Simulation summary

Formula	Case	Functional	Remark	Energy difference between the reversed and initial states at fixed dopant positions [meV per formula unit]	Spontaneous polarization P_s (half the switched charge along c) [μC/cm2]
polar orthorhombic (Pca21) HfO2 with uncompensated vacancies on 3.12% of the O sites	(111) film at 0% biaxial strain, Hf32O62 cell, uniform polarization reversal with the polar and spacer layers swapping roles	LDA	not checked against measurements	11.8	57.9
polar orthorhombic (Pca21) HfO2 with Sc on 12.5% of the cation sites and Mo on 6.25% of the cation sites	stress-free, one quasi-random Hf26Sc4Mo2O64 cell, uniform polarization reversal with the polar and spacer layers swapping roles	r2SCAN+rVV10	not checked against measurements	1.4	49.4
Ba,Ta-codoped polar orthorhombic Hf0.5Zr0.5O2 (Pca2₁) with 6.25% Ba and 12.5% Ta on the cation sites	zero stress, single Hf13Zr13Ta4Ba2O64 SQS cell, homogeneous polarization switching with polar and spacer layers interchanged	r2SCAN+rVV10	not checked against measurements	-5.1	48.8